DFT results

compound	space group	case	measured	theory	remark	result
NaMnCl3	R-3	-	formation enthalpy = -214.5 kcal/mol, or -1.86 eV/atom (298 K, solution calorimetry)	DFT-HSE06	-	formation energy -1.75 eV per atom
HfSi2GeO8	Cmm2	-	-	DFT-r2SCAN	-	lowest ω_opt(Γ) (< 0 if imaginary) 68.10 cm⁻¹
AgCu2Sn2	P-6m2	fixed PdCu2Sn2 cell	-	DFT-r2SCAN	-	mean nearest-neighbor separation 2.555 Å; Ag-site bond length averaged over the 11 nearest neighbours 2.766 Å
Ca3Ag2	Immm	-	-	PET-OMAD-S (machine-learned potential)	-	Hill-averaged shear modulus G_H 12.63 GPa; polycrystalline Young's modulus (Hill) 33.41 GPa; Hill-averaged Poisson ratio 0.323; longitudinal wave velocity of the polycrystalline aggregate 3.481 km/s; transverse acoustic velocity v_T in polycrystalline form 1.780 km/s; θ_D^el 195.5 K
BaZnGa	Imm2	-	-	DFT-PBEsol	without LO-TO splitting	maximum zone-center phonon frequency (no LO-TO splitting) 154 cm⁻¹
CsRbCaCl4	I4mm	-1.2% (001) biaxial strain	-	r²SCANh+SOC	-	theoretical band-gap energy 6.40 eV
BeAl2Te3Se	P1	-	-	DFT-PBEsol	-	lowest ω_opt(Γ) (< 0 if imaginary) 72.73 cm⁻¹; relative permittivity ε_r (electronic contribution, averaged over directions) 8.003; orientationally averaged refractive index in the long-wavelength limit 2.829
Ba2Sr2P2O	I4/mmm	-	-	DFT-r2SCAN	-	lattice parameter a 4.876 Å; c-axis lattice parameter 16.79 Å; density ρ 4.391 g/cm3; mean nearest-neighbor separation 2.812 Å
Na2SrS2	P-3m1	-	-	DFT-PBEsol	-	static relative permittivity 9.0
Sc3HfZr2Ni6	C2/m	+2% biaxial strain in the (001) plane	-	DFT-PBEsol	without LO-TO splitting	maximum zone-center phonon frequency (no LO-TO splitting) 238 cm⁻¹
Ti2PdAg	Fm-3m	-	-	MACE-MPA-0 (machine-learned potential)	without LO-TO splitting	maximum zone-center phonon frequency (no LO-TO splitting) 191 cm⁻¹
MgPt2In	P4/mmm	-	-	DFT-PBEsol	-	elastic modulus C33 222.8 GPa; elastic modulus C44 74.90 GPa; Drude ħω_p (rms average over x, y and z) 7.077 eV; in-plane Drude plasma frequency 5.910 eV; c-axis Drude plasma frequency 8.967 eV; ρ_0λ averaged over transport directions 11.87 10⁻¹⁶ Ω m²